Computed values

crystal	space group	case	method	remark	result
Mn2NiO8	P-3	spins 120° spiral	HSE06 hybrid DFT	-	largest local spin magnetic moment μ_spin 1.557 μ_B
yttrium palladium silicide (YPdSi)	P6_3/mmc	-	PET-OMat-S (machine-learned potential)	-	modulus of rigidity (Hill average) 31.58 GPa; Young's modulus (Voigt–Reuss–Hill average) 84.78 GPa; second-order elastic constant C11 175.8 GPa; second-order elastic constant C12 104.5 GPa; second-order elastic constant C13 77.89 GPa; second-order elastic constant C33 74.36 GPa
Y6FeBi2	P-62m	-	HSE06 hybrid DFT	-	magnetization M 0.08 μB/atom
HgCdSTe	R3m	(0001) plane strained biaxially by -2%	GGA-PBEsol	-	E_strain 6.237 meV/atom; average of the two in-plane principal stresses (tension taken as positive) -1.631 GPa
Mo3WTe8	Imm2	-2.4% uniaxial strain along [100]	DFT-LDA	-	atomic volume 24.1 Å³/atom
LuPt2Al2	P4/nmm	+2% uniaxial strain along [110]	WC	-	electronic DOS in a window of about ±0.2 eV centered on the Fermi energy 0.493 states/eV per atom
Tl2VI5Br	I4mm	-	GGA-PBEsol	-	atomic volume 33.5 Å³/atom
barium indium tin oxide (BaIn2SnO6)	R-3	-	r2SCAN meta-GGA	-	modulus of rigidity (Hill average) 43.08 GPa; Young's modulus (Voigt–Reuss–Hill average) 111.8 GPa; second-order elastic constant C11 217.6 GPa; second-order elastic constant C12 80.57 GPa; second-order elastic constant C13 37.45 GPa
WMoS3Te	-	2D sheet	HSE06@PBE	doubtful	VBM depth below vacuum 6.06 eV
Heusler NbCo2Al	Fm-3m	P = 4 GPa	PET-OMat-S (machine-learned potential)	-	atomic volume 13.0 Å³/atom
antifluorite Mg2Ge	Fm-3m	-	DFT-LDA	-	lowest zone-center optical phonon frequency (negative if imaginary) 222.4 cm⁻¹
ZnAlInS2Te2	C2	-	B3LYP	-	calculated energy gap 2.14 eV